Sr2CdO3 in P-3m1; DFT-r2SCAN; volume per atom 15.7 Å^3/atom
YZrSb in P4/nmm; DFT-HSE06 (remark: without LO-TO splitting); maximum zone-center phonon frequency (no LO-TO splitting) 242 1/cm
scheelite-type bismuth arsenate, -1% biaxial strain in the (110) plane; DFT-r2SCAN; lattice constant c 11.59 angstrom; crystal density 7.679 g/cm³; ⟨d_NN⟩ 1.815 angstrom; distance from arsenic to the closest atom in its first coordination shell 1.696 angstrom; largest As–ligand distance in the first coordination shell 1.702 angstrom; out-of-plane strain ε_⊥ for the (110) orientation 1.065 %; vs experimental value: unstrained BiAsO4 (tetragonal, I41/a): a = 5.08, c = 11.7 Å; unstrained BiAsO4 (tetrarooseveltite, scheelite type, I41/a): density 7.64 g/cm³ (from X-ray cell)
Ag2CdSiS4 in I-42m; HISS; electron effective mass 0.24 m₀
Ni6InSn in P-6m2; DFT (LDA); calculated band gap E_g 0.00 eV
In5AlSb6 in P3m1; DFT-r2SCAN (remark: without LO-TO splitting); maximum zone-center phonon frequency (no LO-TO splitting) 309 1/cm
ScZr2Mg in I-4m2; DFT-HSE06; formation energy from the elements 0.10 eV/atom
PbCd5Se6 in C2/m; DFT-r2SCAN; crystal density 7.176 g/cm³; ⟨d_NN⟩ 2.807 angstrom; a 7.055 angstrom; unit cell dimension b 12.24 angstrom; lattice constant c 7.056 angstrom; conventional-cell β 109.2 °
K2TaNbO6 in Imm2; HISS; calculated band gap E_g 4.28 eV; vs experimental value: KTa0.5Nb0.5O3 (alloy): band gap 3.6 eV
ordered Ta0.5Nb0.5V2 in F-43m; HSE12s; electronic density of states near the Fermi level (within about 0.2 eV) 1.292 states/eV per atom
Ga5BN6 in P3m1; PET-OMAD-S (machine-learned potential); bulk modulus B_0 197 GPa
MgAg2Al2 in C2/m, +2.4% biaxial strain in the (001) plane; EAM (force field) (remark: doubtful: it relaxed to a cell whose proportions differ from the given one's by over 8%); volume per atom 18.9 Å^3/atom
CdBe3S3Se in Pmm2, -3% uniaxial strain along [100]; DFT (LDA); volume per atom 16.4 Å^3/atom
Ti2GaN in R-3m, +2.25% shear strain between [1-100] and [0001]; DFT-r2SCAN; ⟨d_NN⟩ 2.238 angstrom; distance from nitrogen to the closest atom in its first coordination shell 2.070 angstrom; largest N–ligand distance in the first coordination shell 2.083 angstrom
ordered Mg0.25Zn0.75Te in R3m; DFT-r2SCAN; lowest optical phonon frequency at Γ (imaginary shown as negative) 32.00 1/cm
Ti2ZnGa in P4/mmm; DFT-r2SCAN; ρ_ab (phonon-limited, 300 K) 19.51 μΩ-cm; phonon contribution to the c-axis resistivity at 300 K 42.70 μΩ-cm; λ_ep 0.379; electronic mean free path ℓ at 300 K 4.910 nm